Computed values

LiAlCl4 in Pc
functional: DFT-HSE06
calculated band gap: 7.11 eV

CdLiPS4 in I-4
functional: r2SCAN+rVV10
magnetization M: 0.00 μB per atom

CuScSe2 in P3m1
functional: DFT-PBEsol
minimum principal converse piezoelectric coefficient d with the field along the polar axis: 0.6 pC/N
maximum thickness-shear electromechanical coupling coefficient k²: 0.8 %
maximum effective transverse piezoelectric coefficient e31,f: 0.25 C/m2
max. harvester FoM e31,f²/ε: 0.3 GPa

SnAgThH in P3m1
functional: r2SCAN+rVV10
magnetization M: 0.00 μB per atom

CuSe3Br in Pmna
functional: DFT-HSE06
calculated band gap: 1.83 eV
experiment: CuSe3Br (phase not stated): optical gap 2.0 eV (single crystal, 298 K, approximate value, spectral reflectance)

LaCaSi4 in P6/mmm
functional: isotropic Eliashberg theory in PBEsol
isotropic Eliashberg T_c: 3.5 K

CaB2C6 in P6/mmm
functional: DFT-PBEsol
direction-averaged CLTE (PBEsol, full QHA, T = 300 K): 4.9 ppm/K
proportion of the expansion from γ > 0 modes offset by γ < 0 modes at room temperature in PBEsol: 0.0 %
thermal pressure coefficient (∂P/∂T)_V over 300–1000 K (PBEsol): 1.81 MPa/K

Bi3Th5Sb in P63/mcm
functional: PBEsol, Reuss's bound at 300 K
PBEsol Reuss bulk modulus K_R at room temperature: 80.4 GPa

Zr2BaS3 in P-3m1
functional: r2SCAN+rVV10, from the optical spectrum
plasma frequency of the Drude term: 4.53 eV

SnRb2FrF7 in P4/mbm
functional: DFT-r2SCAN
ρ_calc: 4.99 g/cm³
ΔE vs. competing phases: 6 meV per atom

SnLi2Se3 in Cc
functional: r2SCAN+rVV10
static dielectric constant κ: 8.0

SnKCl3 in R-3
functional: the Bethe-Salpeter equation (on r2SCAN's bands)
S_1 exciton binding energy (BSE): 1.083 eV
energy separation from S_1 to the first bright excitonic state: 362 meV
first bright exciton's total oscillator strength: 0.90 per nm³
f_osc (first bright exciton, optimal polarization): 2.7 per nm³
E(S_1) − E(T_1): 640.2 meV

eskolaite (Cr2O3)
functional: r2SCAN+U+rVV10
ρ_calc: 5.24 g/cm³
ΔE vs. competing phases: -178 meV per atom
experiment: density 5.21 g/cm³ (eskolaite, 298 K)

L12 Rh3Nb
functional: PBEsol, fully quasi-harmonic
direction-averaged CLTE (PBEsol, full QHA, T = 300 K): 7.9 ppm/K

VNbO5 in Cmcm
functional: r2SCAN+rVV10
V/N: 11.9 Å^3/atom

YTlP2Se6 in P21
functional: r2SCAN+rVV10
V/N: 25.9 Å^3/atom

AuHgAgI4 in I-4
functional: r2SCAN+rVV10
formation energy from the elements: -0.17 eV atom⁻¹

PtSrH3 in I4/mcm
functional: anisotropic Eliashberg theory in PBEsol
critical temperature within the anisotropic Migdal–Eliashberg formalism: 1.1 K

Sr3Mn4Hg2P6 in C2/m
functional: r2SCAN+rVV10
maximum on-site magnetic moment: 3.94 μ_B
saturation magnetisation μ_0M_s: 0.00 T
E(lowest non-FM order) − E(FM): -330 meV per magnetic atom

ZrScN2 in R-3m
functional: DFT-r2SCAN
r2SCAN electron-phonon resistivity at room temperature in the lowest-resistivity direction: 13.16 uOhm cm
r2SCAN electrical resistivity anisotropy ratio (max/min): 1.07
phonon-limited resistivity at 77 K from the Ziman formula (r2SCAN): 0.74 uOhm cm
temperature coefficient of resistivity (TCR) due to electron-phonon scattering at room temperature: 0.48 % per K
τ_Drude (300 K, r2SCAN): 8.5 fs
Drude plasma frequency calculated with r2SCAN: 6.55 eV

VO3H in C2
functional: r2SCAN+rVV10
magnetization M: 0.00 μB per atom

Nb3NaO8 in Cm
functional: DFT-r2SCAN
high-frequency dielectric constant: 4.84
lowest optical phonon frequency at Γ: 47 cm⁻¹
maximum phonon frequency ω_max at Γ (with NAC): 982 cm⁻¹
average frequency ω_avg of the polar lattice vibrations: 81 cm⁻¹

NbMn3O6 in P1
functional: r2SCAN+rVV10
formation energy from the elements: -2.35 eV atom⁻¹

Zn4TeS3 in I-42m
functional: DFT-r2SCAN
calculated band gap: 2.12 eV